{"compound": "monoclinic hafnium oxide", "system": "Mg-on-Hf substitution neighboring a Li interstitial defect (Mg_{Hf}–Li_{i}), charge 0, spin 1/2, about C1 symmetry, nucleus: Li with 5 O at 1.85 to 2.18 Å, 1 Mg at 2.35 Å and 2 Hf at 2.74 to 2.78 Å, part of the defect, 2.18 Å from the atom with the most spin", "method": "HSE06", "remark": "this charge is never the stable one", "⁷Li A-tensor eigenvalue with the smallest absolute value [MHz]": 1.81, "⁷Li A-tensor eigenvalue with the second-largest absolute value [MHz]": -5.56, "largest-magnitude principal component of the ⁷Li HFC tensor [MHz]": -6.35}
{"compound": "B4 zinc oxide", "system": "Cu-on-Zn substitution neighboring a Li-on-Zn substitution (Cu_{Zn}–Li_{Zn}), charge -1, spin 1/2, about Cs symmetry, nucleus: Li with 4 O at 1.96 to 2.03 Å, part of the defect, 3.12 Å from the atom with the most spin", "method": "HSE06", "⁷Li A-tensor eigenvalue with the smallest absolute value [MHz]": -0.72, "⁷Li A-tensor eigenvalue with the second-largest absolute value [MHz]": -1.25, "largest-magnitude principal component of the ⁷Li HFC tensor [MHz]": 2.02}